Calculated properties

formula	space group	system	functional	remark	DOS near EF (about ±0.4 eV) [states/eV per atom]
WAl12	Im-3	cadmium dopant on a tungsten site (Cd_{W}), 1 in every 4 substituted	HISS	doubtful	0.227